Relaxed structures from a DFT study of Sn on In's site next to a vacancy of In in In2O3 (Ia-3)

They can include metastable forms and reference structures, such as a clean host or a free molecule. Learned potentials proposed many of the starting structures, and made any amorphous part.

A periodic cell (In62O96Sn, net moment 2 μB), relaxed in HSE06:
159
Lattice="0 -10.157 -10.157 0 -10.157 10.157 -10.157 0 10.157" pbc="T T T"
In -2.127 -10.258 -7.665
O -0.964 -11.59 -6.353
O -1.414 -8.848 -6.097
In -2.533 -12.372 -5.073
In -5.062 -10.156 -5.085
O -1.432 -13.9 -4.078
O -3.645 -8.82 -4.117
O -0.969 -6.511 -3.76
O -4.112 -11.579 -3.735
O -1.338 -11.136 -3.629
In -0.003 -12.697 -2.863
In -2.211 -15.242 -2.523
In -2.882 -10.163 -2.534
In -2.192 -5.082 -2.544
In -0.004 -17.765 -2.196
In -5.096 -12.688 -2.19
In -0.003 -7.617 -2.194
O -3.751 -14.265 -1.412
O -6.458 -11.125 -1.42
O -1.344 -9.197 -1.415
O -4.11 -8.745 -1.356
O -0.945 -3.662 -1.401
O -0.982 -13.827 -1.33
O -1.424 -16.601 -0.965
O -3.678 -11.507 -0.969
O -1.42 -6.444 -1.006
In -0.005 -15.237 0.009
In -2.551 -13.041 0.007
In -7.66 -12.31 0.038
In -5.085 -10.152 0
In -0.001 -10.155 0.004
In -2.541 -7.955 -0.008
In -5.066 -5.067 -0.002
In -0.002 -5.052 0.009
In -2.472 -2.879 0.013
Sn -0.005 -0.02 -0.002
O -1.49 -1.166 0.766
O -3.655 -16.582 0.968
O -1.423 -11.506 0.968
O -6.468 -8.776 0.953
O -3.689 -6.443 0.959
O -8.714 -10.862 1.198
O -0.877 -18.915 1.291
O -4.116 -13.817 1.348
O -0.971 -8.735 1.345
O -1.471 -4.268 1.25
O -4.13 -3.637 1.346
O -1.35 -14.268 1.429
O -6.044 -11.566 1.354
O -3.727 -9.194 1.413
O -6.43 -6.027 1.417
In -0.001 -12.693 2.193
In -5.075 -7.608 2.187
In -2.889 -15.24 2.539
In -2.195 -10.154 2.532
In -7.277 -10.131 2.525
In -2.879 -5.073 2.523
In -5.086 -12.684 2.883
In -10.131 -7.635 2.881
In -0.013 -7.6 2.875
In -5.078 -2.547 2.889
O -1.341 -16.238 3.637
O -3.711 -0.985 3.646
O -4.107 -16.657 3.734
O -6.436 -14.255 3.663
O -0.966 -11.568 3.73
O -3.732 -11.124 3.655
O -8.801 -9.185 3.679
O -6.045 -8.727 3.732
O -4.106 -6.495 3.733
O -1.348 -6.051 3.673
O -6.428 -4.104 3.672
O -9.173 -13.816 3.8
O -3.673 -13.892 4.1
O -6.501 -11.485 4.107
O -1.419 -8.808 4.106
O -8.729 -6.423 4.105
O -3.663 -3.745 4.12
In -2.533 -17.448 5.062
In -5.079 -15.237 5.078
In -0.001 -15.244 5.068
In -7.608 -13.014 5.094
In -2.547 -12.348 5.067
In -10.138 -10.176 5.086
In -5.078 -10.15 5.078
In -0.003 -10.144 5.072
In -7.612 -7.96 5.088
In -2.549 -7.275 5.076
In -5.078 -5.082 5.083
In -0.033 -5.071 5.089
In -7.618 -2.884 5.079
O -6.5 -16.577 6.044
O -1.43 -13.897 6.011
O -8.724 -11.501 6.082
O -3.652 -8.818 6.061
O -6.499 -6.42 6.059
O -6.052 -13.817 6.422
O -4.115 -11.584 6.412
O -9.187 -8.742 6.429
O -0.981 -6.503 6.431
O -6.054 -3.659 6.433
O -6.419 -19.338 6.496
O -3.732 -16.215 6.487
O -8.823 -14.269 6.514
O -1.353 -11.117 6.482
O -6.417 -9.181 6.508
O -3.739 -6.055 6.507
O -8.814 -4.104 6.489
In -0.017 -12.695 7.239
In -5.071 -17.772 7.272
In -5.075 -7.62 7.287
In -7.272 -15.234 7.622
In -7.956 -10.152 7.636
In -2.887 -10.181 7.628
In -7.286 -5.078 7.626
In -5.071 -12.706 7.969
O -8.815 -16.211 8.74
O -3.727 -14.269 8.73
O -6.42 -11.123 8.747
O -8.815 -6.055 8.737
O -6.056 -16.655 8.806
O -9.188 -11.582 8.831
O -1.298 -9.235 8.764
O -4.077 -8.741 8.819
O -6.048 -6.496 8.822
O -9.278 -1.353 8.797
O -8.797 -18.977 9.213
O -6.504 -13.89 9.185
O -3.675 -11.525 9.17
O -8.733 -8.814 9.196
O -6.519 -3.714 9.192
In -7.617 -17.423 10.163
In -7.613 -12.347 10.163
In -5.052 -10.172 10.169
In -2.532 -7.977 10.175
In -7.621 -7.27 10.167
In -5.097 -5.073 10.17
O -8.743 -13.885 11.126
O -6.475 -8.813 11.124
O -8.601 -3.82 11.056
O -9.186 -16.651 11.502
O -6.05 -11.57 11.511
O -9.182 -6.506 11.506
O -8.812 -11.118 11.591
O -3.691 -9.191 11.594
O -6.42 -6.054 11.596
In -5.063 -7.626 12.349
In -7.961 -15.227 12.695
In -7.266 -10.149 12.695
In -7.98 -5.043 12.679
O -8.805 -9.154 13.818
O -9.19 -13.814 13.889
O -6.04 -8.739 13.892
O -6.49 -11.497 14.271
O -8.738 -6.389 14.264
In -7.608 -7.951 15.231
O -8.738 -11.494 16.204
O -9.181 -8.725 16.583
In -7.969 -10.146 17.765

A periodic cell (In62O96Sn, charge -1, net moment 1 μB), relaxed in HSE06:
159
Lattice="0 -10.157 -10.157 0 -10.157 10.157 -10.157 0 10.157" pbc="T T T"
In -2.223 -10.243 -7.637
O -0.968 -11.584 -6.349
O -1.447 -8.807 -6.119
In -2.537 -12.357 -5.062
In -0.005 -10.16 -5.088
O -1.418 -13.894 -4.092
O -3.687 -8.811 -4.113
O -4.112 -11.577 -3.726
O -0.976 -6.508 -3.749
O -1.347 -11.113 -3.635
In -2.173 -15.235 -2.525
In -2.89 -10.156 -2.532
In -2.199 -5.076 -2.54
In -5.088 -12.681 -2.177
In -0.003 -7.62 -2.201
O -6.405 -11.041 -1.474
O -3.733 -14.255 -1.422
O -1.345 -9.186 -1.416
O -0.962 -13.78 -1.333
O -4.106 -8.726 -1.35
O -0.975 -3.661 -1.345
O -3.658 -11.492 -0.967
O -1.427 -6.433 -0.99
O -1.416 -16.51 -0.944
In -5.094 -15.209 0.004
In -2.536 -13.037 -0.005
In -7.683 -12.302 0.04
In -5.076 -10.139 0.005
In -2.537 -7.96 0.003
In -5.072 -5.077 0
In -0.008 -5.095 -0.003
In -2.538 -2.88 0.017
O -3.676 -16.576 0.948
O -1.417 -11.499 0.969
O -6.488 -8.806 0.992
O -3.662 -6.435 0.972
O -1.577 -1.468 1.148
O -4.092 -13.819 1.347
O -5.98 -11.567 1.316
O -0.969 -8.741 1.343
O -1.124 -18.712 1.411
O -1.335 -14.259 1.431
O -3.723 -9.179 1.423
O -6.42 -6.048 1.417
O -1.345 -4.19 1.411
O -4.128 -3.685 1.355
O -8.698 -11.302 1.604
In -5.079 -7.62 2.205
In -0.022 -2.508 2.167
In -2.881 -15.241 2.525
In -7.28 -10.173 2.544
In -2.194 -10.159 2.536
In -2.878 -5.093 2.542
In -5.075 -12.691 2.875
In -10.11 -7.571 2.944
In -0.002 -7.62 2.882
In -5.069 -2.553 2.882
O -6.426 -14.271 3.646
O -4.105 -16.656 3.721
O -1.337 -16.188 3.668
O -9.207 -13.835 3.727
O -0.964 -11.589 3.728
O -3.72 -11.13 3.659
O -8.82 -9.151 3.675
O -6.054 -8.743 3.741
O -4.105 -6.506 3.745
O -1.347 -6.07 3.677
O -6.413 -4.115 3.668
O -3.76 -0.984 3.681
O -3.657 -13.897 4.104
O -6.471 -11.512 4.125
O -1.419 -8.824 4.108
O -8.713 -6.389 4.135
O -3.649 -3.743 4.119
In -2.55 -17.432 5.066
In -5.086 -15.238 5.069
In 0 -15.213 5.09
In -7.631 -13.045 5.052
In -2.537 -12.359 5.078
In -5.072 -10.16 5.08
In 0 -10.175 5.058
In -7.609 -7.961 5.089
In -2.521 -7.282 5.106
In -5.064 -5.081 5.091
In -7.603 -2.885 5.081
In -5.093 -0.02 5.083
O -6.5 -16.612 6.047
O -8.734 -11.501 6.044
O -3.676 -8.811 6.039
O -1.418 -13.893 6.054
O -6.499 -6.413 6.057
O -6.049 -13.827 6.417
O -4.094 -11.579 6.419
O -9.201 -8.74 6.417
O -0.934 -6.504 6.435
O -6.042 -3.655 6.43
O -6.481 -19.405 6.518
O -3.737 -16.207 6.488
O -8.806 -14.259 6.496
O -1.32 -11.151 6.486
O -6.436 -9.187 6.495
O -3.721 -6.052 6.514
O -8.809 -4.087 6.492
In -5.09 -17.776 7.275
In -10.155 -12.69 7.271
In -5.096 -7.611 7.265
In -7.276 -15.234 7.62
In -7.966 -10.162 7.613
In -2.861 -10.153 7.617
In -7.277 -5.046 7.637
In -10.138 -17.819 7.999
In -5.073 -12.697 7.955
O -1.471 -8.995 8.601
O -3.732 -14.263 8.738
O -6.431 -11.137 8.729
O -8.818 -6.056 8.717
O -8.988 -1.482 8.657
O -6.024 -16.631 8.802
O -8.812 -16.173 8.759
O -9.185 -11.574 8.812
O -4.213 -8.749 8.805
O -6.059 -6.468 8.812
O -8.489 -18.886 8.94
O -6.497 -13.887 9.184
O -3.667 -11.5 9.169
O -8.732 -8.815 9.181
O -6.498 -3.682 9.204
In -2.604 -7.936 10.034
In -7.594 -17.442 10.139
In -7.615 -12.353 10.149
In -10.148 -15.228 10.164
In -10.155 -10.156 10.154
In -5.079 -10.174 10.155
In -7.614 -7.273 10.153
O -8.725 -13.892 11.136
O -6.497 -8.819 11.133
O -8.749 -3.793 11.09
O -9.173 -16.681 11.509
O -6.044 -11.584 11.498
O -9.183 -6.537 11.492
O -8.808 -11.131 11.57
O -3.717 -9.172 11.568
O -6.425 -6.051 11.579
In -10.15 -12.697 12.347
In -5.074 -7.622 12.341
In -7.945 -15.231 12.693
In -7.268 -10.162 12.69
In -7.984 -5.071 12.676
O -8.813 -9.194 13.795
O -9.175 -13.804 13.893
O -6.045 -8.741 13.903
O -6.5 -11.512 14.248
O -8.734 -6.434 14.263
In -7.632 -7.979 15.226
In -10.154 -5.083 15.238
O -8.654 -11.437 16.19
O -9.181 -8.814 16.567
In -10.151 -12.688 17.461
Sn -7.986 -10.173 17.8

A periodic cell (In62O96Sn, charge -2), relaxed in HSE06:
159
Lattice="0 -10.157 -10.157 0 -10.157 10.157 -10.157 0 10.157" pbc="T T T"
In -2.136 -10.253 -7.629
O -1.053 -11.499 -6.333
O -1.416 -8.763 -6.09
In -2.511 -12.349 -5.102
In -0.014 -10.189 -5.093
O -1.432 -13.897 -4.085
O -3.653 -8.812 -4.114
O -0.965 -6.494 -3.752
O -4.105 -11.577 -3.742
O -1.331 -11.134 -3.576
In -2.191 -15.234 -2.543
In -2.882 -10.161 -2.534
In -2.187 -5.08 -2.529
In -0.004 -17.767 -2.198
In -5.08 -12.693 -2.203
O -3.723 -14.273 -1.419
O -6.464 -11.129 -1.414
O -1.349 -9.185 -1.403
O -4.115 -8.745 -1.353
O -0.954 -3.654 -1.401
O -0.968 -13.828 -1.323
O -1.421 -16.603 -0.967
O -3.676 -11.505 -0.969
O -1.414 -6.438 -1.001
In -5.1 -15.223 0.013
In -0.001 -15.241 0.005
In -2.544 -13.045 -0.005
In -7.666 -12.357 0.047
In -5.093 -10.161 -0.001
In -0.001 -10.148 0.003
In -2.536 -7.948 -0.004
In -5.069 -5.066 0.002
In -2.476 -2.881 0.028
Sn -0.009 -0.027 0.011
O -1.515 -1.149 0.754
O -3.644 -16.573 0.967
O -1.426 -11.504 0.965
O -6.467 -8.781 0.957
O -3.7 -6.45 0.957
O -8.705 -10.864 1.189
O -1.492 -4.279 1.236
O -0.875 -18.908 1.291
O -4.1 -13.809 1.341
O -4.156 -3.641 1.346
O -1.34 -14.263 1.421
O -6.04 -11.573 1.356
O -3.729 -9.199 1.412
O -0.973 -8.739 1.356
O -6.437 -6.035 1.419
In -0.002 -12.693 2.187
In -5.076 -7.613 2.188
In -2.885 -15.229 2.537
In -2.195 -10.153 2.535
In -7.286 -10.147 2.53
In -2.869 -5.067 2.523
In -5.084 -12.693 2.887
In -10.146 -7.621 2.895
In -5.085 -2.543 2.888
O -1.333 -16.181 3.641
O -6.362 -14.266 3.634
O -3.79 -0.97 3.622
O -4.1 -16.655 3.732
O -0.97 -11.577 3.728
O -3.734 -11.12 3.657
O -8.801 -9.176 3.675
O -6.048 -8.728 3.732
O -4.108 -6.498 3.73
O -1.354 -6.061 3.674
O -6.431 -4.11 3.663
O -9.098 -13.895 3.836
O -3.639 -13.887 4.102
O -6.506 -11.486 4.111
O -1.422 -8.82 4.114
O -8.727 -6.413 4.114
O -3.661 -3.742 4.115
In -2.532 -17.426 5.065
In -10.141 -15.206 5.061
In -5.081 -15.229 5.069
In -0.002 -15.231 5.073
In -7.645 -13.048 5.061
In -2.545 -12.346 5.068
In -5.087 -10.155 5.077
In -0.001 -10.156 5.074
In -7.623 -7.964 5.09
In -2.535 -7.268 5.076
In -5.072 -5.079 5.075
In -7.617 -2.887 5.081
In -5.07 -0.004 5.066
O -1.423 -13.886 6.023
O -6.493 -16.582 6.052
O -8.724 -11.497 6.074
O -3.653 -8.816 6.058
O -6.496 -6.422 6.054
O -6.056 -13.815 6.416
O -4.115 -11.581 6.413
O -9.198 -8.742 6.423
O -0.966 -6.499 6.427
O -6.046 -3.658 6.407
O -6.424 -19.346 6.497
O -3.729 -16.203 6.49
O -1.358 -11.115 6.484
O -6.419 -9.18 6.508
O -3.734 -6.057 6.502
O -8.808 -4.104 6.493
O -8.831 -14.267 6.596
In -0.018 -12.695 7.249
In -5.072 -17.77 7.267
In -10.155 -12.699 7.291
In -5.073 -7.617 7.282
In -7.273 -15.234 7.625
In -7.97 -10.157 7.622
In -2.89 -10.18 7.632
In -7.271 -5.072 7.632
In -5.08 -12.708 7.962
In -10.154 -7.609 7.965
O -3.735 -14.269 8.728
O -6.424 -11.12 8.738
O -8.808 -6.063 8.718
O -6.053 -16.657 8.811
O -8.808 -16.232 8.758
O -9.189 -11.577 8.836
O -1.301 -9.234 8.762
O -4.077 -8.741 8.818
O -6.04 -6.503 8.821
O -9.287 -1.352 8.799
O -6.456 -3.708 9.145
O -8.801 -18.981 9.22
O -6.505 -13.891 9.189
O -3.688 -11.528 9.168
O -8.731 -8.814 9.195
In -7.62 -17.431 10.17
In -7.617 -12.344 10.154
In -5.056 -10.17 10.172
In -2.529 -7.978 10.182
In -7.628 -7.253 10.18
In -10.135 -5.022 10.188
O -8.547 -3.881 10.97
O -8.737 -13.888 11.125
O -6.484 -8.818 11.121
O -9.191 -16.648 11.514
O -6.064 -11.571 11.502
O -9.189 -6.524 11.505
O -8.82 -11.125 11.583
O -3.696 -9.179 11.594
O -6.414 -6.058 11.596
In -5.073 -7.614 12.349
In -7.963 -15.229 12.698
In -7.271 -10.155 12.694
In -8.01 -4.991 12.683
In -10.15 -7.607 13.048
O -8.813 -9.216 13.823
O -9.188 -13.806 13.887
O -6.046 -8.736 13.89
O -6.523 -11.5 14.27
O -8.742 -6.474 14.272
In -7.614 -7.964 15.229
O -8.744 -11.506 16.216
O -9.185 -8.745 16.596
In -7.971 -10.154 17.778
